Simulation summary

crystal; space group; system; functional; remark; result; observed
YRhC; P42/mmc; -; HSE12s; -; density of states within about 0.2 eV of the Fermi level 0.392 states/eV per atom; -
TiSi; Pm-3m; -; HSE12s; -; computed band gap 0.00 eV; TiSi (Pnma): band gap 0 eV (metallic, no gap)
LuCu4; I4/m; -; r2SCAN+rVV10; -; volume 14.0 Å³ per atom; -
Nb8Au; I4/mmm; (001) biaxial strain, ε = -1%; GFN1-xTB (tight binding); -; "energy relative to the unstrained cell 0.917 meV/atom; mean in-plane stress, positive in tension -0.944 GPa"; -
MgHg3Se2Te2; P3m1; -; PBEsol; -; volume 31.5 Å³ per atom; -
InAlB2P4; P3m1; (0001) biaxial strain, ε = -4.5%; r2SCAN; -; volume 15.8 Å³ per atom; -
MgAu2In; Fm-3m; -; TM; -; formation energy -0.35 eV per atom; -
CoRu2Cu; P4/mmm; -; PBEsol; -; computed band gap 0.00 eV; -
Mg2CdZnO4; P3m1; -; PBEsol; without LO-TO splitting; highest zone-center phonon frequency 610 cm⁻¹; -
CsB3S5; P1; -3% uniaxial deformation along [100]; PBEsol; -; computed smallest direct gap 2.340 eV; -
C4H4GaI3N2; P-1; -3.6% biaxial strain parallel to (010), zero out-of-plane strain; r2SCAN+D3(BJ); doubtful; hole mass (harmonic mean over directions) 1.620 m_e; -
C2Br6Zn; P21/c; P = 2 GPa; rVV10; -; mean electron effective mass 0.86 electron masses; -
RhCo2Pt2Al5; P4/mmm; -; PBEsol; -; "density of states within about 0.2 eV of the Fermi level 0.429 states/eV per atom; spin polarisation near the Fermi level 21.61 %; shear modulus (Hill average) 66.48 GPa; Young's modulus (Hill average) 179.4 GPa; elastic constant C12 171.9 GPa; elastic constant C13 179.1 GPa"; -
SrCuSF; P4/nmm; -2.4% uniaxial strain along [001]; r2SCAN; -; mean electron effective mass 0.36 electron masses; -
Ga2Al8P4Sb5As; C2; -; PBEsol; -; volume 24.8 Å³ per atom; -
Pb2Zn2Se3Te; C2; -; HSE06; -; computed band gap 1.32 eV; -
CrCo; Pnma; P = 10 GPa; MEAM (force field); -; volume 10.8 Å³ per atom; -
chalcopyrite CdSnAs2; I-42d; -; WC; -; volume 27.9 Å³ per atom; -
Nb3Pt4; I4/mmm; -; PET-OMAD-S (machine-learned potential); -; "elastic constant C44 103.2 GPa; Poisson's ratio (Hill average) 0.379"; -
Sc2AuIn; P4/mmm; -; optB88-vdW; -; bulk modulus 84 GPa; -
Li4CoSn2S7; C2; -; WC; doubtful: the result may owe much to the strain of another method's geometry; mean electron effective mass 2.80 electron masses; -
Sc6Al2O; Fm-3m; -; PBEsol+SOC; -; computed band gap 0.00 eV; -
Pb6S2SeTe3; C2/m; -; WC; doubtful; hole mass (harmonic mean over directions) 0.099 m_e; -
BiGaSeO6; P312; -; DD-r2SCANH; -; computed band gap 3.64 eV; -